According to RPBE//rev-vdW-DF2, the reaction ZnI2* → ZnI* + I* on Mo(110) has an E_TS − E(gas-phase reactant) of -2.26 eV. At the r2SCAN+rVV10//rev-vdW-DF2 level, the reaction (CH3)2NNH2* → N(CH3)2* + NH2* on Ru(0001) precovered with 1.9 (Cp) per nm² (1.59 nm² cell) (remark: the same calculation in rev-vdW-DF2 missed its lab check on clean surfaces' barriers; any barrier to entering the layer is left out) shows an E_TS − E(gas-phase reactant) of -1.04 eV. At the rev-vdW-DF2 level, the surface step HCOOH* → HCO* + OH* on Rh (111) precovered by 1.9 (Cp) per nm² (1.57 nm² surface supercell) (remark: this method missed its lab check on clean surfaces' barriers; any barrier to entering the layer is left out) shows an E_TS − E(gas-phase reactant) of -0.35 eV. According to rev-vdW-DF2, the reaction Ti(CH3)2Cp2* → Ti(cyclo[CCHCHCHCH])(CH3)2(Cp)* + H* on Si-terminated C54-TiSi2(111) precovered with 13.2 H per nm² (1.82 nm² surface supercell) (remark: this method missed its lab check on clean surfaces' barriers; the layer has a lower arrangement that the search missed; the surface itself rearranges; counts from the reactant's rearranged layer; the top may be too high, as its layer is in a higher form than the reactant's; the search may have missed a lower arrangement of the layer; may include a further rebuilding of the surface) has an E_TS − E(gas-phase reactant) of 1.00 eV and a transition-state energy relative to that on the clean surface, both referenced to the gas phase of 0.70 eV.